Within r²SCAN+rVV10, RbAgSe [P-6m2] is found to have a mh (∥ ab) of 0.32 m_e and a m*h,∥c of 6.9 m_e.

Within r²SCAN, Sr2GaNbO6 [C2/m] is found to have a hole effective mass along the b axis of 1.4 m_e, a m*h,∥c of 1.5 m_e and a hole effective mass perpendicular to the bc plane of 4.9 m_e.

Within r²SCAN+rVV10, C10H18AgN3O6 [P-1] is found to have a mh* (∥ a) of 2.0 m_e and a hole effective mass at 17° from the normal to the ab plane of 22 m_e.

Within r²SCAN+rVV10, CsTmZnS3 [Cmcm] is found to have a mh* (∥ a) of 0.35 m_e, a m*h,∥c of 2.4 m_e and a hole effective mass along the b axis of 7.2 m_e.

Within r²SCAN, Na2HgPdF6 [P1] is found to have a hole effective mass at 2° from the a axis of 5.0 m_e and an effective hole mass along a direction 18 degrees from the crystallographic b axis of 45 m_e.

C10H16N2O4 [P21/c] was studied in r²SCAN+rVV10, where its hole effective mass at 2° from the a axis equals 19 m_e and its hole effective mass along the b axis equals 39 m_e.

La3UO6Cl3 [P63/m] was studied in r²SCAN, where its mh (∥ ab) equals 1.8 m_e and its m*h,∥c equals 1.6 m_e.

Cs2RbPtO2 [Pnnm] was studied in r²SCAN+rVV10, where its mh* (∥ a) equals 5.1 m_e, its m*h,∥c equals 6.9 m_e and its hole effective mass along the b axis equals 15 m_e.

Within r²SCAN, HoP3O9 [Cc] is found to have a mh at 7° to [001] of 4.6 m_e, an effective hole mass along a direction tilted 7° from the normal to the b–c plane of 8.1 m_e and a hole effective mass along the b axis of 21 m_e.

kyanite (Al2SiO5) [P-1] was studied in r²SCAN, where its hole mass 8° off the (010) normal equals 1.7 m_e, its hole effective mass at 39° from the a axis equals 3.2 m_e and its mh at 38° to [001] equals 4.9 m_e.

C12H8CuIN4 [P-1] was studied in r²SCAN+rVV10, where its mh* (∥ a) equals 1.5 m_e.

Within r²SCAN+rVV10, thallium indium disulfide [C2/c] is found to have a mh at 6° to [001] of 0.23 m_e, a hole effective mass along the b axis of 0.72 m_e and an effective hole mass along a direction tilted 6° from the normal to the b–c plane of 0.84 m_e.

Within r²SCAN+U, La2NiTiO6 [R-3] is found to have a mh (∥ ab) of 3.8 m_e and a m*h,∥c of 3.4 m_e.

Within r²SCAN, HoIrF7 [P21] is found to have a mh* along [101] of 21 m_e and a hole effective mass along the b axis of 26 m_e.

Within r²SCAN, KCaAsO4 [Cmcm] is found to have a m*h,∥c of 2.5 m_e, a mh* (∥ a) of 8.4 m_e and a hole effective mass along the b axis of 44 m_e.

Within r²SCAN+U, Cu3Fe2(SeO3)6 [P21/c] is found to have a hole eff. mass (5° from [10−1]) of 7.4 m_e, a hole effective mass along the b axis of 40 m_e and an effective hole mass along a direction tilted 25° from the normal to the b–c plane of 40 m_e.

CsLiY2S4 [Cmcm] was studied in r²SCAN+rVV10, where its m*h,∥c equals 0.90 m_e, its mh* (∥ a) equals 1.7 m_e and its hole effective mass along the b axis equals 3.4 m_e.

Within r²SCAN, BaScO(AsO4) [C2/c] is found to have a m*h,∥c of 0.49 m_e.

Within r²SCAN, Zn2B2O5 [P-1] is found to have an effective hole mass along a direction 7 degrees from the crystallographic b axis of 4.9 m_e, a hole effective mass at 10° from the normal to the ab plane of 5.0 m_e and an effective hole mass along a direction tilted 13° from the normal to the b–c plane of 12 m_e.

C15H10BBrF2N2 [P-1] was studied in r²SCAN+rVV10, where its hole eff. mass (4° from [1−10]) equals 1.9 m_e and its hole eff. mass (6° from [110]) equals 19 m_e.

MgZnS2 [P-4m2] was studied in r²SCAN, where its mh (∥ ab) equals 1.1 m_e and its m*h,∥c equals 1.3 m_e.

Within r²SCAN+rVV10, HgH2S [C2/m] is found to have a hole effective mass along the b axis of 0.63 m_e, a hole eff. mass (3° from [10−1]) of 0.97 m_e and an effective hole mass along a direction tilted 26° from the normal to the b–c plane of 1.7 m_e.

SrLa2O4 [Pnma] was studied in r²SCAN, where its hole effective mass along the b axis equals 3.4 m_e, its mh* (∥ a) equals 4.8 m_e and its m*h,∥c equals 32 m_e.

Ba6Sc2W3O18 [R-3m] was studied in r²SCAN, where its mh (∥ ab) equals 3.2 m_e and its m*h,∥c equals 8.5 m_e.